DFT results

Hf4NiAl (space group No. 97), Zn incorporated on the Al sublattice (ZnAl), 1 in 4 by PBEsol => density of states within about 0.4 eV of the Fermi energy 1.135 states/eV per atom
anti-ThCr2Si2-type La2BiO2, B incorporated on the O sublattice (BO), 1 in 10 by HISS => density of states within about 0.4 eV of the Fermi energy 0.130 states/eV per atom
cubic zirconium(III) nitride by r2SCAN+SOC => density of states within about 0.4 eV of the Fermi energy 0.314 states/eV per atom
K2AuBr4 (space group No. 123), neutral Au-on-Br antisite defect (AuBr), 28-atom cell by OFR2 => density of states within about 0.4 eV of the Fermi energy 0.183 states/eV per atom
Nb3Mo3AgAl (space group No. 146), neutral Ag vacancy defect (VAg), 32-atom cell by HSE12 => density of states within about 0.4 eV of the Fermi energy 0.661 states/eV per atom
WMoSTe3 (space group Pm) by LDA => density of states within about 0.4 eV of the Fermi energy 0.343 states/eV per atom
γ-pentaniobium trisilicide, Gd incorporated on the Nb sublattice (GdNb) (8-fold site), 1 in 20 by PBEsol => density of states within about 0.4 eV of the Fermi energy 0.740 states/eV per atom, DOS spin polarization near E_F -0.34 %, total spin moment m_s of the cell 7.157 μ_B, largest on-site spin moment 6.855 μ_B
ordered NbSe1.5Te0.5 (space group No. 187), As incorporated on the Te sublattice (AsTe), 1 in 6 by HISS => density of states within about 0.4 eV of the Fermi energy 0.613 states/eV per atom
Zr4TiNbN6 (space group No. 156), neutral Nb-on-Zr antisite defect (NbZr) (site 4 of 4), 48-atom cell by r2SCAN+rVV10 (remark: doubtful: the cells may differ in a second way, such as a distortion that only some of them made, so their differences needn't come from the stated change) => density of states within about 0.4 eV of the Fermi energy 0.350 states/eV per atom
Cu4Ni (space group No. 87) by HSE06 => density of states within about 0.4 eV of the Fermi energy 0.296 states/eV per atom
Cu2C3S3 (space group No. 2), Ca incorporated on the Cu sublattice (CaCu) (site 2 of 3), 1 in 8 by PBEsol => density of states within about 0.4 eV of the Fermi energy 0.252 states/eV per atom
Ti4C3S (space group No. 194), F incorporated on the C sublattice (FC) (site 2 of 2), 16.7% F by PBEsol => density of states within about 0.4 eV of the Fermi energy 0.417 states/eV per atom
FeCo2 (space group No. 160), neutral Co vacancy defect (VCo) (6-fold site), 24-atom cell by GAM => density of states within about 0.4 eV of the Fermi energy 0.964 states/eV per atom, DOS spin polarization near E_F -73.73 %, total spin moment m_s of the cell 48.91 μ_B, largest on-site spin moment 3.013 μ_B
SrHf2N3 (space group No. 12), P incorporated on the N sublattice (PN) (4-fold site), 1 in 15 by r2SCAN+SOC => density of states within about 0.4 eV of the Fermi energy 0.262 states/eV per atom
Zr6Ti12O (space group No. 166), neutral Ti vacancy defect (VTi) (13-fold site), 38-atom cell by r2SCAN => density of states within about 0.4 eV of the Fermi energy 1.096 states/eV per atom
AgCu4Zn8 (space group No. 12) by PBEsol => density of states within about 0.4 eV of the Fermi energy 0.203 states/eV per atom